Computed values

r2SCAN+rVV10 gives H2 adsorbed on a full inhibitor layer of pyridine (bound by pyridine → C5H4N* + ½ H2; 4.7 per nm²) on W (110), bare (1.48 nm² cell) (remark: this method missed its lab check on layers' densities and losses) a molecular adsorption energy (negative if bound) of -0.06 eV.
HSE06-D3(BJ)//r2SCAN+rVV10 predicts that dichlorobis(cyclopentadienyl)hafnium adsorbed on a full inhibitor layer of bis(dimethylamino)dimethylsilane (bound by SiMe2(NMe2)2 + H* → SiC4H12N* + C2H7N; 1.7 per nm²) on amorphous HfO2 with 6.7 OH per 100 Å² of surface (1.19 nm² cell) (remark: not checked against measurements; one patch of a glass that a learned potential made) has a molecular adsorption energy (negative if bound) of -0.84 eV.
optB88-vdW//r2SCAN+rVV10 predicts that tetrakis(dimethylamido)hafnium adsorbed on a full inhibitor layer of diethyl sulfide (bound by Et2S → C2H5S* + C2H5*; 2.5 per nm²) on Ru (0001), bare (1.57 nm² cell) (remark: not checked against measurements) has a molecular adsorption energy (negative if bound) of -1.06 eV.
optB88-vdW//r2SCAN+rVV10 gives H2 adsorbed on amorphous Ta2O5 with 4.7 OH per nm², carrying the product of O-H* + Ru(tmm)(CO)3 → O-Ru(CO)3(tmm·H)* (1.27 nm² cell) (remark: not checked against measurements; one patch of a glass that a learned potential made; the slab has a lower form) a molecular adsorption energy (negative if bound) of -0.29 eV.
HSE06-D3(BJ)//r2SCAN+rVV10 gives H2O adsorbed on a full inhibitor layer of (dimethylamino)trimethylsilane (bound by SiMe3(NMe2) + H* → SiC3H9* + C2H7N; 2.0 per nm²) on β-Si3N4(0001) with 6.0 OH and 6.0 NH per nm² (1.50 nm² cell) (remark: r2SCAN+rVV10 missed its lab check on layers' densities and losses; the slab has a lower form) a molecular adsorption energy (negative if bound) of -0.33 eV.
HSE06-D3(BJ)//r2SCAN+rVV10 predicts that tricarbonyl(trimethylenemethane)ruthenium adsorbed on a full inhibitor layer of butanoic acid (bound by nPrCOOH + OH* → C4H7O2* + H2O; 3.4 per nm²) on amorphous SiO2 with 4.1 OH per 100 Å² of surface (1.45 nm² cell) (remark: not checked against measurements; one patch of a glass that a learned potential made; the slab has a lower form) has a molecular adsorption energy (negative if bound) of -0.69 eV.
optB88-vdW//r2SCAN+rVV10 gives MoCl5 adsorbed on a full inhibitor layer of tris(dimethylamino)(methyl)silane (bound by SiMe(NMe2)3 → SiC5H15N2* + C2H6N*; 1.3 per nm²), less one molecule per cell, on bare Mo(110) (1.54 nm² cell) (remark: not checked against measurements; its electronic state is in doubt) a molecular adsorption energy (negative if bound) of -6.67 eV.
r2SCAN+rVV10 gives SiH2I2 adsorbed on a full inhibitor layer of aniline (bound by aniline → C6H6N* + ½ H2; 5.4 per nm²) on Cu (111), bare (1.48 nm² cell) (remark: not checked against measurements) a molecular adsorption energy (negative if bound) of -0.30 eV.